Relaxed structures from a DFT study of Cd on Ga's site at the threading edge (a-type) dislocation in GaN (P63mc)

They can include metastable forms and reference structures, such as a clean host or a free molecule. Learned potentials proposed many of the starting structures, and made any amorphous part.

The defect in the dipole's cell (CdGa339N340, net moment 1 μB), relaxed in r2SCAN:
680
Lattice="27.1054 0 -0.0001 1.511 27.6512 -0.0001 0 0 10.3674" pbc="T T T"
Ga 16.184 1.614 0.003
Ga 19.517 1.552 0
Ga 12.813 1.775 0.003
Ga 9.422 1.953 0.002
Ga 17.879 4.29 0
Ga 4.122 4.738 -0.001
Ga 7.864 4.759 0.002
Ga 19.52 7.008 -0.001
Ga 16.331 7.073 0
Ga 17.971 9.801 0.004
Ga 21.073 9.763 0.001
Ga 14.909 9.944 0.004
Ga 11.895 10.136 0.003
Ga 19.517 12.533 0.003
Ga 16.495 12.692 0.007
Ga 13.502 12.901 0.005
Ga 10.528 13.129 0.002
Ga 7.515 13.29 -0.001
Ga 21.039 15.232 0.004
Ga 18.058 15.417 0.016
Ga 15.083 15.67 0.01
Ga 12.083 15.868 0.008
Ga 9.049 16.018 0.004
Ga 5.971 16.059 -0.001
Ga 16.737 18.417 0.035
Ga 13.706 18.61 0.013
Ga 7.509 18.819 0.002
Ga 10.626 18.751 0.008
Ga 18.918 21.087 0.016
Ga 15.576 21.296 0.015
Ga 9.118 21.547 0.003
Ga 12.337 21.453 0.007
Ga 21.02 23.708 0.014
Ga 17.519 23.899 0.022
Ga 14.138 24.083 0.007
Ga 10.805 24.233 0.004
Ga 7.507 24.291 0
Ga 19.339 26.495 0.005
Ga 22.716 26.495 -0.001
Ga 15.932 26.669 0.009
Ga 12.548 26.845 0.005
Ga 9.173 26.998 0.001
N 22.491 18.022 1.827
N 2.093 7.358 1.95
N 5.21 7.8 1.95
N 17.974 9.807 1.948
N 21.077 9.766 1.944
N 24.173 9.843 1.941
N 27.212 10.046 1.938
N 11.877 10.15 1.948
N 3.034 10.378 1.921
N 8.941 10.424 1.925
N 5.987 10.654 1.899
N 19.524 12.542 1.938
N 22.579 12.554 1.931
N 16.503 12.703 1.947
N 25.586 12.759 1.93
N 1.435 13.068 1.932
N 10.533 13.141 1.941
N 4.437 13.297 1.927
N 7.526 13.319 1.93
N 21.047 15.24 1.922
N 18.055 15.423 1.944
N 24.032 15.437 1.909
N 26.972 15.784 1.93
N 12.09 15.886 1.949
N 2.886 15.994 1.934
N 9.059 16.036 1.943
N 5.97 16.073 1.938
N 19.637 18.101 1.907
N 25.351 18.503 1.927
N 1.287 18.701 1.933
N 4.385 18.806 1.941
N 7.512 18.825 1.946
N 18.687 21.181 1.934
N 23.453 21.19 1.856
N 26.617 21.367 1.917
N 2.697 21.495 1.942
N 5.906 21.558 1.95
N 19.519 1.528 1.965
N 16.188 1.589 1.969
N 22.856 1.571 1.964
N 26.249 1.725 1.962
N 12.809 1.755 1.968
N 2.561 1.914 1.965
N 9.416 1.933 1.969
N 5.993 2.094 1.974
N 17.879 4.275 1.961
N 21.163 4.259 1.959
N 24.471 4.33 1.959
N 14.583 4.372 1.964
N 0.73 4.492 1.961
N 11.237 4.542 1.966
N 4.167 4.71 1.97
N 7.814 4.733 1.974
N 19.522 7.002 1.954
N 22.732 7.021 1.952
N 16.32 7.071 1.957
N 25.955 7.136 1.952
N 13.118 7.215 1.958
N 9.889 7.419 1.955
N 6.779 7.812 1.951
N 14.904 9.954 1.951
N 13.51 12.921 1.95
N 15.089 15.694 1.954
N 16.713 18.449 1.965
N 13.694 18.626 1.955
N 10.626 18.762 1.951
N 15.502 21.313 1.957
N 9.114 21.544 1.955
N 12.315 21.454 1.958
N 21.041 23.638 1.993
N 17.485 23.908 1.982
N 24.561 23.893 1.961
N 14.123 24.073 1.968
N 27.969 24.093 1.953
N 4.205 24.232 1.957
N 10.802 24.219 1.964
N 7.507 24.276 1.96
N 19.347 26.461 1.977
N 22.714 26.459 1.971
N 26.141 26.635 1.962
N 15.926 26.651 1.971
N 2.447 26.821 1.96
N 12.545 26.825 1.968
N 5.832 26.975 1.965
N 9.176 26.976 1.968
Ga 22.586 19.713 2.537
Ga 17.847 0.673 2.595
Ga 21.19 0.669 2.592
Ga 14.462 0.837 2.597
Ga 24.584 0.823 2.59
Ga 0.89 1.006 2.591
Ga 11.078 1.012 2.597
Ga 4.309 1.178 2.59
Ga 7.677 1.18 2.592
Ga 16.213 3.438 2.594
Ga 19.517 3.377 2.593
Ga 22.828 3.418 2.591
Ga 12.875 3.595 2.595
Ga 26.185 3.563 2.591
Ga 2.484 3.754 2.595
Ga 9.494 3.776 2.598
Ga 5.994 3.973 2.597
Ga 17.905 6.119 2.594
Ga 21.133 6.101 2.592
Ga 14.682 6.217 2.594
Ga 24.373 6.17 2.59
Ga 0.53 6.329 2.589
Ga 11.445 6.383 2.593
Ga 3.819 6.534 2.59
Ga 8.173 6.559 2.594
Ga 19.516 8.84 2.595
Ga 16.397 8.912 2.598
Ga 22.649 8.858 2.593
Ga 25.76 8.97 2.592
Ga 13.321 9.059 2.598
Ga 1.703 9.183 2.594
Ga 10.29 9.252 2.598
Ga 4.611 9.556 2.588
Ga 7.377 9.575 2.589
Ga 17.974 11.639 2.598
Ga 21.056 11.592 2.592
Ga 24.138 11.671 2.589
Ga 14.943 11.799 2.598
Ga 27.158 11.886 2.587
Ga 11.947 12.003 2.596
Ga 3.009 12.199 2.588
Ga 8.974 12.245 2.593
Ga 5.989 12.41 2.59
Ga 19.505 14.355 2.597
Ga 22.585 14.363 2.586
Ga 16.5 14.541 2.599
Ga 25.597 14.584 2.581
Ga 13.528 14.772 2.598
Ga 1.441 14.899 2.585
Ga 10.532 14.974 2.595
Ga 4.448 15.101 2.59
Ga 7.509 15.123 2.594
Ga 21.019 17.03 2.561
Ga 24.046 17.225 2.581
Ga 18.095 17.262 2.578
Ga 15.147 17.543 2.611
Ga 26.945 17.62 2.581
Ga 12.121 17.724 2.598
Ga 2.866 17.815 2.587
Ga 5.956 17.893 2.591
Ga 9.055 17.859 2.595
Ga 17.032 20.29 2.563
Ga 25.177 20.341 2.588
Ga 1.15 20.527 2.578
Ga 13.864 20.46 2.592
Ga 4.321 20.633 2.585
Ga 10.692 20.593 2.592
Ga 7.508 20.654 2.59
Ga 19.123 22.929 2.604
Ga 22.898 22.942 2.593
Ga 15.746 23.13 2.6
Ga 26.334 23.178 2.579
Ga 2.573 23.322 2.583
Ga 12.425 23.286 2.594
Ga 5.869 23.391 2.588
Ga 9.142 23.378 2.591
Ga 21.028 25.543 2.597
Ga 17.583 25.736 2.598
Ga 24.471 25.73 2.587
Ga 14.195 25.906 2.597
Ga 27.892 25.923 2.587
Ga 4.171 26.071 2.588
Ga 7.505 26.118 2.59
Ga 10.831 26.06 2.593
Cd 20.058 19.957 3.087
N 22.305 19.813 4.311
N 17.909 6.123 4.547
N 21.126 6.108 4.545
N 14.706 6.217 4.547
N 24.348 6.176 4.542
N 0.449 6.321 4.538
N 11.529 6.369 4.543
N 3.563 6.492 4.519
N 8.436 6.516 4.522
N 19.514 8.835 4.539
N 16.399 8.901 4.541
N 22.643 8.854 4.536
N 13.336 9.04 4.54
N 25.744 8.961 4.532
N 1.665 9.163 4.528
N 10.331 9.227 4.535
N 4.539 9.541 4.5
N 7.453 9.559 4.502
N 17.964 11.622 4.537
N 21.055 11.583 4.531
N 24.144 11.661 4.527
N 14.929 11.773 4.539
N 27.164 11.872 4.527
N 11.94 11.979 4.539
N 3.006 12.192 4.519
N 8.978 12.237 4.525
N 5.989 12.373 4.51
N 19.494 14.338 4.529
N 22.593 14.355 4.515
N 16.469 14.502 4.536
N 25.604 14.578 4.518
N 13.51 14.747 4.543
N 1.45 14.886 4.523
N 10.519 14.959 4.536
N 4.455 15.083 4.524
N 7.5 15.105 4.528
N 21.023 17.016 4.484
N 18.015 17.193 4.51
N 24.013 17.251 4.504
N 26.939 17.606 4.52
N 12.106 17.708 4.545
N 2.866 17.805 4.529
N 9.044 17.848 4.539
N 5.951 17.885 4.534
N 16.939 20.28 4.524
N 25.109 20.336 4.531
N 1.135 20.527 4.533
N 4.315 20.636 4.539
N 10.677 20.592 4.548
N 7.501 20.657 4.544
N 26.326 23.191 4.546
N 2.569 23.34 4.547
N 5.865 23.407 4.549
N 17.843 0.698 4.562
N 21.192 0.691 4.559
N 14.461 0.867 4.56
N 24.584 0.854 4.554
N 0.889 1.037 4.555
N 11.077 1.04 4.561
N 4.313 1.212 4.561
N 7.671 1.213 4.563
N 19.517 3.393 4.554
N 22.826 3.437 4.552
N 16.214 3.455 4.555
N 12.882 3.611 4.556
N 26.176 3.584 4.551
N 2.47 3.77 4.559
N 9.507 3.788 4.562
N 5.994 4.033 4.573
N 15.126 17.519 4.554
N 13.831 20.457 4.551
N 19.138 22.959 4.58
N 22.886 22.954 4.558
N 15.744 23.154 4.572
N 12.42 23.305 4.559
N 9.137 23.393 4.553
N 21.023 25.563 4.573
N 17.583 25.772 4.565
N 24.471 25.76 4.554
N 14.191 25.938 4.562
N 27.89 25.954 4.551
N 4.173 26.1 4.554
N 7.503 26.142 4.555
N 10.824 26.088 4.559
Ga 4.885 7.717 5.084
Ga 7.11 7.735 5.087
Ga 22.415 18.119 5.136
Ga 23.351 21.131 5.129
Ga 16.184 1.615 5.186
Ga 19.517 1.55 5.184
Ga 22.856 1.598 5.182
Ga 12.811 1.78 5.187
Ga 26.247 1.755 5.181
Ga 2.556 1.94 5.182
Ga 9.421 1.955 5.185
Ga 5.994 2.128 5.181
Ga 17.879 4.29 5.183
Ga 21.16 4.275 5.182
Ga 24.463 4.348 5.179
Ga 14.588 4.387 5.182
Ga 0.71 4.508 5.176
Ga 11.257 4.552 5.18
Ga 4.122 4.738 5.183
Ga 7.864 4.76 5.186
Ga 19.52 7.007 5.183
Ga 22.718 7.028 5.18
Ga 16.331 7.072 5.184
Ga 25.91 7.139 5.177
Ga 13.163 7.211 5.181
Ga 1.946 7.35 5.177
Ga 10.04 7.407 5.181
Ga 17.971 9.8 5.187
Ga 21.073 9.763 5.184
Ga 24.166 9.839 5.182
Ga 14.906 9.939 5.188
Ga 27.197 10.037 5.181
Ga 11.894 10.134 5.186
Ga 3.013 10.376 5.176
Ga 8.968 10.42 5.18
Ga 5.989 10.578 5.166
Ga 19.517 12.532 5.189
Ga 22.58 12.549 5.181
Ga 16.487 12.678 5.19
Ga 25.593 12.75 5.177
Ga 13.499 12.899 5.188
Ga 1.445 13.056 5.176
Ga 10.526 13.128 5.186
Ga 4.452 13.268 5.179
Ga 7.514 13.289 5.182
Ga 21.041 15.246 5.174
Ga 18.023 15.39 5.192
Ga 24.029 15.443 5.173
Ga 15.073 15.668 5.192
Ga 26.984 15.764 5.172
Ga 12.077 15.867 5.19
Ga 2.898 15.974 5.179
Ga 9.046 16.017 5.187
Ga 5.97 16.058 5.183
Ga 16.714 18.435 5.191
Ga 25.341 18.481 5.153
Ga 13.683 18.611 5.195
Ga 1.283 18.687 5.176
Ga 4.384 18.799 5.182
Ga 7.507 18.819 5.186
Ga 10.616 18.751 5.191
N 19.745 19.826 5.212
Ga 15.462 21.31 5.194
Ga 26.595 21.362 5.18
Ga 2.691 21.5 5.179
Ga 9.107 21.549 5.187
Ga 12.298 21.46 5.191
Ga 5.901 21.564 5.183
Ga 20.998 23.673 5.198
Ga 17.486 23.942 5.203
Ga 24.557 23.921 5.177
Ga 14.118 24.099 5.194
Ga 27.966 24.12 5.178
Ga 10.797 24.239 5.188
Ga 4.206 24.254 5.181
Ga 7.505 24.294 5.184
Ga 19.337 26.494 5.189
Ga 22.713 26.485 5.182
Ga 15.922 26.682 5.193
Ga 26.141 26.669 5.182
Ga 2.448 26.852 5.182
Ga 12.542 26.852 5.189
Ga 5.836 27.002 5.182
Ga 9.171 27.001 5.185
Ga 19.563 17.965 5.255
Ga 18.51 21.203 5.266
N 19.519 1.528 7.149
N 22.855 1.57 7.147
N 26.249 1.724 7.146
N 2.56 1.914 7.149
N 17.879 4.275 7.145
N 21.163 4.259 7.143
N 24.471 4.33 7.143
N 14.582 4.372 7.147
N 0.729 4.493 7.145
N 11.237 4.541 7.15
N 19.522 7.002 7.138
N 22.732 7.022 7.136
N 16.32 7.07 7.14
N 25.955 7.137 7.135
N 13.117 7.213 7.142
N 2.092 7.359 7.134
N 9.889 7.419 7.138
N 5.21 7.8 7.134
N 6.778 7.812 7.135
N 17.974 9.806 7.132
N 21.077 9.767 7.128
N 24.172 9.845 7.125
N 14.903 9.95 7.135
N 27.211 10.05 7.123
N 11.876 10.149 7.132
N 3.034 10.378 7.105
N 8.941 10.423 7.109
N 5.986 10.654 7.083
N 19.523 12.543 7.123
N 22.577 12.558 7.114
N 16.497 12.692 7.131
N 25.582 12.769 7.116
N 13.508 12.919 7.133
N 1.434 13.069 7.115
N 10.532 13.14 7.125
N 4.437 13.297 7.111
N 7.525 13.318 7.114
N 21.044 15.248 7.094
N 18.033 15.405 7.127
N 24.019 15.461 7.103
N 15.082 15.688 7.137
N 26.971 15.785 7.113
N 12.086 15.885 7.133
N 2.885 15.993 7.118
N 9.056 16.035 7.126
N 5.969 16.072 7.122
N 22.452 18.116 7.066
N 16.702 18.45 7.141
N 25.357 18.499 7.093
N 13.68 18.628 7.139
N 1.283 18.699 7.117
N 4.383 18.805 7.125
N 7.509 18.825 7.13
N 10.62 18.762 7.135
N 23.414 21.15 7.089
N 26.588 21.352 7.131
N 2.686 21.491 7.131
N 9.107 21.544 7.14
N 12.298 21.457 7.144
N 5.9 21.558 7.136
N 24.559 23.892 7.142
N 27.963 24.088 7.139
N 4.202 24.231 7.141
N 10.799 24.221 7.148
N 7.505 24.277 7.145
N 26.14 26.634 7.146
N 2.445 26.819 7.145
N 5.831 26.975 7.149
N 16.188 1.589 7.152
N 12.809 1.755 7.152
N 9.416 1.934 7.153
N 5.992 2.094 7.158
N 4.167 4.71 7.154
N 7.814 4.733 7.157
N 19.572 17.968 7.166
Ga 19.837 19.874 7.239
N 18.504 21.23 7.225
N 15.464 21.308 7.153
N 21.022 23.632 7.17
N 17.487 23.916 7.167
N 14.12 24.075 7.154
N 19.345 26.463 7.16
N 22.712 26.455 7.153
N 15.925 26.653 7.156
N 12.544 26.825 7.152
N 9.175 26.977 7.152
Ga 24.014 17.283 7.729
Ga 22.156 19.887 7.728
Ga 25.084 20.315 7.738
Ga 22.893 22.937 7.749
Ga 17.846 0.675 7.778
Ga 21.19 0.668 7.774
Ga 14.462 0.838 7.782
Ga 24.583 0.822 7.774
Ga 0.889 1.005 7.775
Ga 11.077 1.013 7.781
Ga 4.308 1.177 7.774
Ga 7.677 1.18 7.776
Ga 16.213 3.438 7.778
Ga 19.518 3.377 7.777
Ga 22.828 3.418 7.774
Ga 12.875 3.595 7.779
Ga 26.184 3.563 7.774
Ga 2.483 3.754 7.779
Ga 9.494 3.776 7.782
Ga 5.994 3.973 7.781
Ga 17.905 6.118 7.778
Ga 21.133 6.101 7.776
Ga 14.682 6.217 7.778
Ga 24.373 6.17 7.774
Ga 0.529 6.329 7.772
Ga 11.445 6.382 7.777
Ga 3.819 6.534 7.774
Ga 8.173 6.559 7.778
Ga 19.517 8.84 7.779
Ga 16.397 8.911 7.782
Ga 22.649 8.859 7.776
Ga 25.76 8.972 7.776
Ga 13.319 9.057 7.782
Ga 1.702 9.184 7.777
Ga 10.289 9.251 7.782
Ga 4.61 9.556 7.772
Ga 7.377 9.574 7.773
Ga 17.974 11.637 7.782
Ga 21.055 11.594 7.776
Ga 24.137 11.674 7.772
Ga 14.938 11.793 7.784
Ga 27.155 11.891 7.77
Ga 11.945 12.001 7.78
Ga 3.007 12.199 7.772
Ga 8.972 12.245 7.777
Ga 5.988 12.41 7.774
Ga 19.504 14.359 7.775
Ga 22.58 14.368 7.766
Ga 16.487 14.524 7.787
Ga 25.586 14.6 7.763
Ga 13.523 14.77 7.782
Ga 1.438 14.9 7.767
Ga 10.529 14.972 7.779
Ga 4.447 15.101 7.774
Ga 7.507 15.123 7.777
Ga 21.043 17.021 7.782
Ga 18.023 17.215 7.825
Ga 15.13 17.54 7.782
Ga 26.934 17.622 7.759
Ga 12.113 17.722 7.783
Ga 2.862 17.815 7.77
Ga 5.953 17.893 7.775
Ga 9.051 17.859 7.779
Ga 16.949 20.27 7.843
Ga 1.128 20.522 7.765
Ga 13.839 20.46 7.787
Ga 4.314 20.632 7.77
Ga 10.683 20.592 7.78
Ga 7.503 20.654 7.775
Ga 19.126 22.94 7.83
Ga 15.747 23.129 7.78
Ga 26.324 23.168 7.762
Ga 2.569 23.319 7.767
Ga 12.422 23.287 7.779
Ga 5.867 23.39 7.772
Ga 9.14 23.378 7.776
Ga 21.025 25.543 7.774
Ga 17.582 25.738 7.788
Ga 24.47 25.728 7.77
Ga 14.194 25.907 7.783
Ga 27.889 25.919 7.771
Ga 4.17 26.07 7.772
Ga 7.504 26.118 7.775
Ga 10.83 26.061 7.778
N 20.277 19.861 9.634
N 17.842 0.699 9.746
N 21.194 0.697 9.742
N 14.464 0.858 9.745
N 24.584 0.852 9.737
N 0.887 1.034 9.739
N 11.079 1.035 9.745
N 4.312 1.21 9.745
N 7.672 1.21 9.747
N 19.517 3.394 9.737
N 22.827 3.439 9.735
N 16.214 3.455 9.739
N 12.883 3.608 9.74
N 26.177 3.583 9.735
N 2.47 3.768 9.742
N 9.508 3.786 9.746
N 17.909 6.123 9.731
N 21.126 6.108 9.729
N 14.706 6.217 9.731
N 24.349 6.176 9.726
N 0.449 6.321 9.722
N 11.53 6.369 9.727
N 3.563 6.492 9.703
N 8.436 6.515 9.706
N 19.514 8.836 9.723
N 16.4 8.902 9.725
N 22.644 8.854 9.72
N 13.338 9.043 9.724
N 25.744 8.961 9.716
N 1.665 9.165 9.712
N 10.332 9.227 9.718
N 4.54 9.541 9.683
N 7.453 9.559 9.685
N 17.965 11.623 9.72
N 21.056 11.583 9.715
N 24.145 11.661 9.71
N 14.936 11.781 9.725
N 27.163 11.875 9.71
N 11.942 11.981 9.723
N 3.005 12.193 9.703
N 8.979 12.238 9.709
N 5.99 12.374 9.694
N 19.499 14.336 9.707
N 22.592 14.352 9.697
N 16.493 14.524 9.725
N 25.6 14.586 9.7
N 13.518 14.749 9.727
N 1.447 14.889 9.707
N 10.524 14.961 9.72
N 4.455 15.084 9.708
N 7.501 15.106 9.712
N 21.041 16.986 9.684
N 18.086 17.242 9.744
N 24.014 17.273 9.659
N 15.151 17.521 9.73
N 26.927 17.613 9.706
N 12.121 17.712 9.73
N 2.86 17.807 9.713
N 5.951 17.887 9.718
N 9.05 17.85 9.724
N 21.848 19.863 9.686
N 24.954 20.306 9.697
N 13.899 20.456 9.745
N 28.192 20.523 9.72
N 4.3 20.636 9.725
N 10.7 20.593 9.736
N 7.503 20.657 9.729
N 22.861 22.967 9.723
N 15.776 23.138 9.748
N 26.304 23.18 9.729
N 2.56 23.336 9.73
N 12.433 23.299 9.743
N 5.864 23.405 9.733
N 9.142 23.391 9.737
N 24.467 25.757 9.738
N 14.2 25.926 9.747
N 27.885 25.946 9.735
N 4.171 26.097 9.738
N 7.504 26.139 9.739
N 10.828 26.083 9.744
N 5.994 4.032 9.757
N 17.131 20.249 9.784
N 19.213 22.96 9.785
N 21.03 25.584 9.752
N 17.596 25.749 9.755
Ga 4.885 7.717 10.268
Ga 7.111 7.735 10.271
Ga 5.99 10.578 10.35
Ga 24.024 15.449 10.343
Ga 22.427 18.077 10.295
Ga 25.331 18.478 10.348
Ga 23.235 21.15 10.306
Ga 26.518 21.343 10.335
Ga 22.857 1.6 10.365
Ga 26.247 1.754 10.365
Ga 2.556 1.938 10.366
Ga 5.994 2.127 10.364
Ga 21.16 4.276 10.365
Ga 24.464 4.349 10.362
Ga 14.588 4.387 10.366
Ga 0.71 4.507 10.36
Ga 11.258 4.551 10.363
Ga 22.719 7.028 10.364
Ga 25.911 7.139 10.361
Ga 13.164 7.212 10.365
Ga 1.946 7.35 10.361
Ga 10.041 7.407 10.365
Ga 24.167 9.839 10.366
Ga 27.196 10.039 10.364
Ga 3.012 10.376 10.36
Ga 8.968 10.421 10.364
Ga 22.582 12.548 10.365
Ga 25.592 12.754 10.359
Ga 1.445 13.057 10.36
Ga 4.452 13.268 10.363
Ga 26.982 15.766 10.355
Ga 2.897 15.976 10.363
Ga 19.667 18.129 10.361
Ga 1.276 18.686 10.359
Ga 4.381 18.799 10.365
Ga 2.666 21.496 10.358
Ga 5.897 21.563 10.365
Ga 24.546 23.918 10.363
Ga 27.956 24.109 10.361
Ga 4.202 24.25 10.364
Ga 26.14 26.667 10.365
Ga 2.445 26.848 10.365
Ga 5.836 27 10.366
